1. orthorhombic DySBr (Pmmn), 2D slab, 1-layer: HSE06+D3(BJ) (remark: doubtful: this k-mesh is coarse for a metal) CBM depth below vacuum 3.7 eV
2. orthorhombic SrO2(010) (Immm), 10.9 Å thick layer: TASK CBM depth below vacuum 0.5 eV
3. Li2SiO3 (Cmc21), (110) surface, 14.0 Å film: PBEsol+D3(BJ) CBM depth below vacuum 1.3 eV
4. tetragonal Cd2ZnSeTe2(100) (I-4m2), 6.6 Å thick layer: r2SCAN CBM depth below vacuum 3.7 eV